Relaxed structures from a DFT study of Si(CH3)3 adsorbed on Al/Cu-terminated η2-CuAl(001) (axes b < c < a)

They can include metastable forms and reference structures, such as a clean host or a free molecule. Learned potentials proposed many of the starting structures, and made any amorphous part.

A slab (Al60C3Cu55H9Si), relaxed in rev-vdW-DF2 with the first 80 atoms held:
128
Lattice="11.861 0 0 -5.7262 10.3872 0 0 0 30" pbc="T T F"
Al 3.222 1.439 6
Cu 5.719 1.651 6.026
Al -0.295 3.516 6
Cu 2.202 3.728 6.026
Al 8.048 5.594 6
Cu -1.315 5.806 6.026
Al 4.531 7.671 6
Cu 7.028 7.883 6.026
Al 1.013 9.749 6
Cu 3.511 9.961 6.026
Al 8.217 1.863 6.053
Al 4.699 3.94 6.053
Al 1.182 6.018 6.053
Al -2.335 8.095 6.053
Al 6.008 10.173 6.053
Cu 1.074 1.818 7.314
Cu 9.417 3.895 7.314
Cu 5.9 5.973 7.314
Cu 2.382 8.05 7.314
Cu -1.135 10.128 7.314
Cu 10.333 1.429 7.399
Cu 6.815 3.507 7.399
Cu 3.298 5.584 7.399
Cu -0.219 7.662 7.399
Cu -3.737 9.739 7.399
Al 5.745 1.694 8.638
Al 2.228 3.772 8.638
Al -1.29 5.849 8.638
Al 7.054 7.926 8.638
Al 3.536 10.004 8.638
Al 2.954 0.985 8.86
Al -0.563 3.063 8.86
Al 7.78 5.14 8.86
Al 4.263 7.217 8.86
Al 0.745 9.295 8.86
Al 0.163 0.276 9.083
Al 8.507 2.353 9.083
Al 4.989 4.431 9.083
Al 1.472 6.508 9.083
Al -2.046 8.586 9.083
Cu 7.436 0.541 10.321
Cu 3.919 2.618 10.321
Cu 0.401 4.696 10.321
Cu -3.116 6.773 10.321
Cu 5.227 8.851 10.321
Cu 4.834 0.152 10.406
Cu 1.317 2.229 10.406
Cu -2.201 4.307 10.406
Cu 6.143 6.384 10.406
Cu 2.625 8.462 10.406
Al 9.552 0.107 11.668
Cu 0.189 0.319 11.694
Al 2.686 0.531 11.72
Al 6.035 2.185 11.668
Cu 8.532 2.397 11.694
Al -0.832 2.608 11.72
Al 2.517 4.262 11.668
Cu 5.015 4.474 11.694
Al 7.512 4.686 11.72
Al -1 6.34 11.668
Cu 1.497 6.551 11.694
Al 3.995 6.763 11.72
Al -4.518 8.417 11.668
Cu -2.02 8.629 11.694
Al 0.477 8.841 11.72
Cu 7.404 0.486 12.982
Cu 3.886 2.564 12.982
Cu 0.369 4.641 12.982
Cu -3.148 6.718 12.982
Cu 5.195 8.796 12.982
Cu 4.802 0.097 13.067
Cu 1.284 2.175 13.067
Cu -2.233 4.252 13.067
Cu 6.111 6.33 13.067
Cu 2.593 8.407 13.067
Al 0.214 0.362 14.305
Al 8.557 2.44 14.305
Al 5.04 4.517 14.305
Al 1.523 6.595 14.305
Al -1.995 8.672 14.305
Al 5.78 1.767 14.532
Al 2.264 3.834 14.531
Al -1.243 5.915 14.532
Al 7.118 7.996 14.512
Al 3.566 10.094 14.512
Al 2.988 1.041 14.765
Al -0.531 3.119 14.765
Al 7.809 5.2 14.758
Al 4.309 7.296 14.839
Al 0.784 9.349 14.758
Cu 3.218 5.448 16.04
Cu 10.253 1.29 16.081
Cu 6.731 3.375 16.076
Cu -0.294 7.524 16.076
Cu -3.82 9.602 16.081
Cu 7.694 0.992 16.178
Cu 4.18 3.07 16.2
Cu 0.671 5.143 16.2
Cu -2.845 7.217 16.178
Cu 5.48 9.278 16.155
Al 0.588 0.995 17.136
Al 8.932 3.087 17.117
Al 5.411 5.182 17.114
Al 1.926 7.241 17.114
Al -1.608 9.312 17.117
Cu 3.05 1.146 17.271
Al 5.522 1.312 17.316
Cu -0.469 3.224 17.271
Al 2.005 3.394 17.324
Cu 7.868 5.313 17.262
Al -1.516 5.469 17.316
Al 6.833 7.551 17.295
Cu 0.854 9.455 17.262
Al 3.314 9.629 17.296
Cu 4.358 7.378 17.43
Si 4.098 6.933 19.724
H 4.415 4.413 19.769
H 1.731 6.013 19.773
H 5.957 5.251 20.108
H 1.736 7.767 20.115
C 4.869 5.283 20.277
C 2.282 6.824 20.282
H 5.989 8.369 20.548
H 4.464 9.278 20.549
C 4.911 8.294 20.761
H 4.697 5.144 21.359
H 2.244 6.604 21.363
H 4.79 8.088 21.838

A slab (Al60C3Cu55H9Si), relaxed in rev-vdW-DF2 with the first 80 atoms held:
128
Lattice="11.861 0 0 -5.7262 10.3872 0 0 0 30" pbc="T T F"
Al 3.222 1.439 6
Cu 5.719 1.651 6.026
Al -0.295 3.516 6
Cu 2.202 3.728 6.026
Al 8.048 5.594 6
Cu -1.315 5.806 6.026
Al 4.531 7.671 6
Cu 7.028 7.883 6.026
Al 1.013 9.749 6
Cu 3.511 9.961 6.026
Al 8.217 1.863 6.053
Al 4.699 3.94 6.053
Al 1.182 6.018 6.053
Al -2.335 8.095 6.053
Al 6.008 10.173 6.053
Cu 1.074 1.818 7.314
Cu 9.417 3.895 7.314
Cu 5.9 5.973 7.314
Cu 2.382 8.05 7.314
Cu -1.135 10.128 7.314
Cu 10.333 1.429 7.399
Cu 6.815 3.507 7.399
Cu 3.298 5.584 7.399
Cu -0.219 7.662 7.399
Cu -3.737 9.739 7.399
Al 5.745 1.694 8.638
Al 2.228 3.772 8.638
Al -1.29 5.849 8.638
Al 7.054 7.926 8.638
Al 3.536 10.004 8.638
Al 2.954 0.985 8.86
Al -0.563 3.063 8.86
Al 7.78 5.14 8.86
Al 4.263 7.217 8.86
Al 0.745 9.295 8.86
Al 0.163 0.276 9.083
Al 8.507 2.353 9.083
Al 4.989 4.431 9.083
Al 1.472 6.508 9.083
Al -2.046 8.586 9.083
Cu 7.436 0.541 10.321
Cu 3.919 2.618 10.321
Cu 0.401 4.696 10.321
Cu -3.116 6.773 10.321
Cu 5.227 8.851 10.321
Cu 4.834 0.152 10.406
Cu 1.317 2.229 10.406
Cu -2.201 4.307 10.406
Cu 6.143 6.384 10.406
Cu 2.625 8.462 10.406
Al 9.552 0.107 11.668
Cu 0.189 0.319 11.694
Al 2.686 0.531 11.72
Al 6.035 2.185 11.668
Cu 8.532 2.397 11.694
Al -0.832 2.608 11.72
Al 2.517 4.262 11.668
Cu 5.015 4.474 11.694
Al 7.512 4.686 11.72
Al -1 6.34 11.668
Cu 1.497 6.551 11.694
Al 3.995 6.763 11.72
Al -4.518 8.417 11.668
Cu -2.02 8.629 11.694
Al 0.477 8.841 11.72
Cu 7.404 0.486 12.982
Cu 3.886 2.564 12.982
Cu 0.369 4.641 12.982
Cu -3.148 6.718 12.982
Cu 5.195 8.796 12.982
Cu 4.802 0.097 13.067
Cu 1.284 2.175 13.067
Cu -2.233 4.252 13.067
Cu 6.111 6.33 13.067
Cu 2.593 8.407 13.067
Al 0.214 0.362 14.305
Al 8.557 2.44 14.305
Al 5.04 4.517 14.305
Al 1.523 6.595 14.305
Al -1.995 8.672 14.305
Al 5.783 1.761 14.536
Al 2.266 3.841 14.534
Al 7.096 7.993 14.534
Al 3.577 10.069 14.536
Al -1.281 5.864 14.617
Al -0.506 3.079 14.732
Al 7.766 5.198 14.732
Al 2.987 1.037 14.756
Al 4.292 7.271 14.756
Al 0.779 9.352 14.753
Cu -0.293 7.537 16.047
Cu 10.249 1.296 16.071
Cu 6.739 3.369 16.071
Cu 3.222 5.453 16.071
Cu -3.815 9.61 16.071
Cu 7.705 0.997 16.19
Cu 4.178 3.065 16.177
Cu 0.65 5.149 16.163
Cu -2.84 7.211 16.163
Cu 5.494 9.293 16.177
Al 0.59 1.011 17.115
Al 8.972 3.142 17.11
Al 5.427 5.159 17.115
Al 1.897 7.231 17.117
Al -1.619 9.308 17.117
Cu -0.46 3.238 17.218
Cu 7.883 5.316 17.217
Cu 3.047 1.155 17.262
Al 5.52 1.318 17.312
Al 1.998 3.419 17.323
Cu 4.366 7.381 17.262
Al 6.856 7.555 17.323
Cu 0.844 9.462 17.259
Al 3.315 9.625 17.312
Al -1.442 5.593 17.605
H 1.238 7.141 19.934
H -1.368 8.691 19.93
Si -1.092 6.189 19.981
H 1.286 5.37 20.155
H -2.947 7.887 20.154
C 0.746 6.289 20.434
C -1.881 7.852 20.432
H -1.449 3.858 20.837
H 8.887 4.772 20.843
C -1.894 4.844 21.044
H 0.87 6.436 21.52
H -1.809 8.035 21.518
H -1.76 5.059 22.117

A slab (Al60C3Cu55H9Si), relaxed in rev-vdW-DF2 with the first 80 atoms held:
128
Lattice="11.861 0 0 -5.7262 10.3872 0 0 0 30" pbc="T T F"
Al 3.222 1.439 6
Cu 5.719 1.651 6.026
Al -0.295 3.516 6
Cu 2.202 3.728 6.026
Al 8.048 5.594 6
Cu -1.315 5.806 6.026
Al 4.531 7.671 6
Cu 7.028 7.883 6.026
Al 1.013 9.749 6
Cu 3.511 9.961 6.026
Al 8.217 1.863 6.053
Al 4.699 3.94 6.053
Al 1.182 6.018 6.053
Al -2.335 8.095 6.053
Al 6.008 10.173 6.053
Cu 1.074 1.818 7.314
Cu 9.417 3.895 7.314
Cu 5.9 5.973 7.314
Cu 2.382 8.05 7.314
Cu -1.135 10.128 7.314
Cu 10.333 1.429 7.399
Cu 6.815 3.507 7.399
Cu 3.298 5.584 7.399
Cu -0.219 7.662 7.399
Cu -3.737 9.739 7.399
Al 5.745 1.694 8.638
Al 2.228 3.772 8.638
Al -1.29 5.849 8.638
Al 7.054 7.926 8.638
Al 3.536 10.004 8.638
Al 2.954 0.985 8.86
Al -0.563 3.063 8.86
Al 7.78 5.14 8.86
Al 4.263 7.217 8.86
Al 0.745 9.295 8.86
Al 0.163 0.276 9.083
Al 8.507 2.353 9.083
Al 4.989 4.431 9.083
Al 1.472 6.508 9.083
Al -2.046 8.586 9.083
Cu 7.436 0.541 10.321
Cu 3.919 2.618 10.321
Cu 0.401 4.696 10.321
Cu -3.116 6.773 10.321
Cu 5.227 8.851 10.321
Cu 4.834 0.152 10.406
Cu 1.317 2.229 10.406
Cu -2.201 4.307 10.406
Cu 6.143 6.384 10.406
Cu 2.625 8.462 10.406
Al 9.552 0.107 11.668
Cu 0.189 0.319 11.694
Al 2.686 0.531 11.72
Al 6.035 2.185 11.668
Cu 8.532 2.397 11.694
Al -0.832 2.608 11.72
Al 2.517 4.262 11.668
Cu 5.015 4.474 11.694
Al 7.512 4.686 11.72
Al -1 6.34 11.668
Cu 1.497 6.551 11.694
Al 3.995 6.763 11.72
Al -4.518 8.417 11.668
Cu -2.02 8.629 11.694
Al 0.477 8.841 11.72
Cu 7.404 0.486 12.982
Cu 3.886 2.564 12.982
Cu 0.369 4.641 12.982
Cu -3.148 6.718 12.982
Cu 5.195 8.796 12.982
Cu 4.802 0.097 13.067
Cu 1.284 2.175 13.067
Cu -2.233 4.252 13.067
Cu 6.111 6.33 13.067
Cu 2.593 8.407 13.067
Al 0.214 0.362 14.305
Al 8.557 2.44 14.305
Al 5.04 4.517 14.305
Al 1.523 6.595 14.305
Al -1.995 8.672 14.305
Al 5.78 1.768 14.532
Al 2.264 3.834 14.531
Al -1.243 5.915 14.532
Al 7.118 7.996 14.512
Al 3.566 10.094 14.512
Al 2.988 1.041 14.765
Al -0.531 3.119 14.765
Al 7.809 5.2 14.758
Al 4.309 7.296 14.838
Al 0.784 9.349 14.758
Cu 3.218 5.448 16.04
Cu 10.253 1.29 16.081
Cu 6.731 3.375 16.076
Cu -0.294 7.524 16.076
Cu -3.82 9.602 16.081
Cu 7.694 0.993 16.178
Cu 4.18 3.07 16.2
Cu 0.671 5.143 16.2
Cu -2.846 7.217 16.178
Cu 5.48 9.278 16.155
Al 0.588 0.995 17.136
Al 8.932 3.087 17.117
Al 5.411 5.182 17.113
Al 1.926 7.241 17.114
Al -1.608 9.312 17.117
Cu 3.05 1.146 17.271
Al 5.522 1.312 17.316
Cu -0.469 3.224 17.271
Al 2.005 3.394 17.324
Cu 7.868 5.313 17.263
Al -1.516 5.469 17.316
Al 6.833 7.551 17.296
Cu 0.854 9.455 17.262
Al 3.314 9.629 17.295
Cu 4.358 7.379 17.429
Si 4.084 6.936 19.722
H 4.431 4.422 19.773
H 1.727 5.988 19.757
H 5.96 5.279 20.12
H 1.708 7.742 20.098
C 4.871 5.297 20.284
C 2.265 6.806 20.268
H 4.411 9.287 20.547
H 5.949 8.4 20.555
C 4.871 8.31 20.762
H 2.223 6.587 21.35
H 4.694 5.157 21.364
H 4.747 8.104 21.839

A slab (Al60C3Cu55H9Si), relaxed in rev-vdW-DF2 with the first 80 atoms held:
128
Lattice="11.861 0 0 -5.7262 10.3872 0 0 0 30" pbc="T T F"
Al 3.222 1.439 6
Cu 5.719 1.651 6.026
Al -0.295 3.516 6
Cu 2.202 3.728 6.026
Al 8.048 5.594 6
Cu -1.315 5.806 6.026
Al 4.531 7.671 6
Cu 7.028 7.883 6.026
Al 1.013 9.749 6
Cu 3.511 9.961 6.026
Al 8.217 1.863 6.053
Al 4.699 3.94 6.053
Al 1.182 6.018 6.053
Al -2.335 8.095 6.053
Al 6.008 10.173 6.053
Cu 1.074 1.818 7.314
Cu 9.417 3.895 7.314
Cu 5.9 5.973 7.314
Cu 2.382 8.05 7.314
Cu -1.135 10.128 7.314
Cu 10.333 1.429 7.399
Cu 6.815 3.507 7.399
Cu 3.298 5.584 7.399
Cu -0.219 7.662 7.399
Cu -3.737 9.739 7.399
Al 5.745 1.694 8.638
Al 2.228 3.772 8.638
Al -1.29 5.849 8.638
Al 7.054 7.926 8.638
Al 3.536 10.004 8.638
Al 2.954 0.985 8.86
Al -0.563 3.063 8.86
Al 7.78 5.14 8.86
Al 4.263 7.217 8.86
Al 0.745 9.295 8.86
Al 0.163 0.276 9.083
Al 8.507 2.353 9.083
Al 4.989 4.431 9.083
Al 1.472 6.508 9.083
Al -2.046 8.586 9.083
Cu 7.436 0.541 10.321
Cu 3.919 2.618 10.321
Cu 0.401 4.696 10.321
Cu -3.116 6.773 10.321
Cu 5.227 8.851 10.321
Cu 4.834 0.152 10.406
Cu 1.317 2.229 10.406
Cu -2.201 4.307 10.406
Cu 6.143 6.384 10.406
Cu 2.625 8.462 10.406
Al 9.552 0.107 11.668
Cu 0.189 0.319 11.694
Al 2.686 0.531 11.72
Al 6.035 2.185 11.668
Cu 8.532 2.397 11.694
Al -0.832 2.608 11.72
Al 2.517 4.262 11.668
Cu 5.015 4.474 11.694
Al 7.512 4.686 11.72
Al -1 6.34 11.668
Cu 1.497 6.551 11.694
Al 3.995 6.763 11.72
Al -4.518 8.417 11.668
Cu -2.02 8.629 11.694
Al 0.477 8.841 11.72
Cu 7.404 0.486 12.982
Cu 3.886 2.564 12.982
Cu 0.369 4.641 12.982
Cu -3.148 6.718 12.982
Cu 5.195 8.796 12.982
Cu 4.802 0.097 13.067
Cu 1.284 2.175 13.067
Cu -2.233 4.252 13.067
Cu 6.111 6.33 13.067
Cu 2.593 8.407 13.067
Al 0.214 0.362 14.305
Al 8.557 2.44 14.305
Al 5.04 4.517 14.305
Al 1.523 6.595 14.305
Al -1.995 8.672 14.305
Al 2.27 3.838 14.534
Al -1.249 5.915 14.536
Al 7.091 7.994 14.536
Al 3.574 10.073 14.534
Al 5.753 1.709 14.617
Al 2.94 1.043 14.732
Al 0.803 9.311 14.732
Al -0.534 3.116 14.756
Al 7.814 5.197 14.753
Al 4.295 7.269 14.756
Cu 6.742 3.382 16.046
Cu 10.257 1.298 16.071
Cu 3.22 5.454 16.071
Cu -0.303 7.528 16.071
Cu -3.813 9.601 16.071
Cu 7.685 0.994 16.162
Cu 4.194 3.055 16.162
Cu 0.667 5.138 16.177
Cu -2.847 7.229 16.189
Cu 5.486 9.297 16.177
Al 0.601 1.004 17.115
Al 8.932 3.075 17.117
Al 5.416 5.152 17.118
Al 1.898 7.243 17.115
Al -1.581 9.373 17.11
Cu 3.057 1.16 17.217
Cu 0.849 9.47 17.217
Cu -0.46 3.226 17.262
Al 2.03 3.4 17.323
Cu 7.878 5.306 17.259
Al -1.511 5.47 17.312
Cu 4.356 7.387 17.262
Al 6.828 7.55 17.312
Al 3.306 9.651 17.323
Al 5.593 1.437 17.604
H 8.268 3.007 19.922
H 5.647 4.534 19.926
Si 5.946 2.034 19.979
H 8.331 1.235 20.142
H 4.077 3.715 20.152
C 7.785 2.15 20.424
C 5.142 3.691 20.43
H 4.081 0.596 20.841
H -0.11 10.087 20.837
C 5.16 0.681 21.044
H 7.914 2.298 21.509
H 5.214 3.875 21.515
H 5.29 0.899 22.117

A slab (Al60C3Cu55H9Si), relaxed in rev-vdW-DF2 with the first 80 atoms held:
128
Lattice="11.861 0 0 -5.7262 10.3872 0 0 0 30" pbc="T T F"
Al 3.222 1.439 6
Cu 5.719 1.651 6.026
Al -0.295 3.516 6
Cu 2.202 3.728 6.026
Al 8.048 5.594 6
Cu -1.315 5.806 6.026
Al 4.531 7.671 6
Cu 7.028 7.883 6.026
Al 1.013 9.749 6
Cu 3.511 9.961 6.026
Al 8.217 1.863 6.053
Al 4.699 3.94 6.053
Al 1.182 6.018 6.053
Al -2.335 8.095 6.053
Al 6.008 10.173 6.053
Cu 1.074 1.818 7.314
Cu 9.417 3.895 7.314
Cu 5.9 5.973 7.314
Cu 2.382 8.05 7.314
Cu -1.135 10.128 7.314
Cu 10.333 1.429 7.399
Cu 6.815 3.507 7.399
Cu 3.298 5.584 7.399
Cu -0.219 7.662 7.399
Cu -3.737 9.739 7.399
Al 5.745 1.694 8.638
Al 2.228 3.772 8.638
Al -1.29 5.849 8.638
Al 7.054 7.926 8.638
Al 3.536 10.004 8.638
Al 2.954 0.985 8.86
Al -0.563 3.063 8.86
Al 7.78 5.14 8.86
Al 4.263 7.217 8.86
Al 0.745 9.295 8.86
Al 0.163 0.276 9.083
Al 8.507 2.353 9.083
Al 4.989 4.431 9.083
Al 1.472 6.508 9.083
Al -2.046 8.586 9.083
Cu 7.436 0.541 10.321
Cu 3.919 2.618 10.321
Cu 0.401 4.696 10.321
Cu -3.116 6.773 10.321
Cu 5.227 8.851 10.321
Cu 4.834 0.152 10.406
Cu 1.317 2.229 10.406
Cu -2.201 4.307 10.406
Cu 6.143 6.384 10.406
Cu 2.625 8.462 10.406
Al 9.552 0.107 11.668
Cu 0.189 0.319 11.694
Al 2.686 0.531 11.72
Al 6.035 2.185 11.668
Cu 8.532 2.397 11.694
Al -0.832 2.608 11.72
Al 2.517 4.262 11.668
Cu 5.015 4.474 11.694
Al 7.512 4.686 11.72
Al -1 6.34 11.668
Cu 1.497 6.551 11.694
Al 3.995 6.763 11.72
Al -4.518 8.417 11.668
Cu -2.02 8.629 11.694
Al 0.477 8.841 11.72
Cu 7.404 0.486 12.982
Cu 3.886 2.564 12.982
Cu 0.369 4.641 12.982
Cu -3.148 6.718 12.982
Cu 5.195 8.796 12.982
Cu 4.802 0.097 13.067
Cu 1.284 2.175 13.067
Cu -2.233 4.252 13.067
Cu 6.111 6.33 13.067
Cu 2.593 8.407 13.067
Al 0.214 0.362 14.305
Al 8.557 2.44 14.305
Al 5.04 4.517 14.305
Al 1.523 6.595 14.305
Al -1.995 8.672 14.305
Al 5.81 1.764 14.512
Al 2.257 3.862 14.511
Al -1.255 5.922 14.532
Al 7.091 7.989 14.531
Al 3.583 10.07 14.533
Al 3 1.063 14.839
Al -0.524 3.117 14.758
Al 7.814 5.195 14.765
Al 4.295 7.274 14.765
Al 0.774 9.355 14.758
Cu -3.817 9.603 16.041
Cu 10.258 1.292 16.076
Cu 6.732 3.37 16.081
Cu 3.218 5.445 16.081
Cu -0.304 7.53 16.076
Cu 7.707 0.985 16.178
Cu 4.171 3.046 16.154
Cu 0.659 5.148 16.177
Cu -2.855 7.225 16.2
Cu 5.497 9.298 16.2
Al 0.617 1.008 17.114
Al 8.944 3.08 17.117
Al 5.414 5.15 17.136
Al 1.897 7.242 17.117
Al -1.623 9.337 17.113
Al 5.524 1.319 17.296
Cu -0.454 3.223 17.262
Al 2.005 3.397 17.294
Cu 7.876 5.301 17.271
Al -1.513 5.467 17.316
Cu 4.357 7.379 17.271
Al 6.831 7.549 17.324
Cu 0.833 9.468 17.263
Al 3.31 9.624 17.316
Cu 3.049 1.147 17.429
Si 2.77 0.715 19.723
H -2.591 8.591 19.786
H -5.307 10.137 19.758
H 0.388 1.506 20.091
H -1.069 9.46 20.131
C 0.95 0.574 20.266
C -2.159 9.471 20.294
H 3.074 3.072 20.54
H 4.621 2.2 20.552
C 3.543 2.1 20.759
H 0.908 0.359 21.349
H -2.336 9.334 21.375
H 3.42 1.897 21.836
